Computed values

- L12 CrPt3 (Pm-3m), (311) surface, 4.7 Å film: HISS density of states within about 0.2 eV of the Fermi energy 0.367 states/eV per atom, spin polarisation in the vicinity of the Fermi level 25.61 %
- Rh₃Bi₂S₂ (R3̄m), Al_Rh center, 1 out of 12: GGA-PBEsol density of states within about 0.4 eV of the Fermi energy 0.454 states/eV per atom
- Rb4BeP2, (11-20) film, about 9 Å thick (on the ordered crystal's own axes): r²SCAN electron affinity χ 1.91 eV
- Au₂Ag₇Ga₂ (C2/m): r²SCAN volume 17.4 Å^3/atom
- BaSrTe₂ (R3m), (112̄0) facet, slab thickness = 7.0 Å: TM ionization potential (IP) 4.05 eV
- scheelite-type calcium molybdate, S_O center, 1 out of 16: GGA-PBEsol substitutional energy 3.58 eV
- PdZrMoSe6 (Cm): HSEsol density of states within about 0.4 eV of the Fermi energy 0.170 states/eV per atom
- ZrWMo₂S₈ (P3m1), neutral v_S center (site 8 of 8), relative to the pure elements, supercell of 36 atoms: DFT-LDA (remark: doubtful: it includes the strain energy of another functional's geometry) E_f 2.54 eV